First-principles data

formula  space group  system  functional  magnetic moment [μ_B/atom]
CoC4N2H4Cl2  Cmmm, No. 65  free-standing 2D crystal, 2 layers  EV93  0.23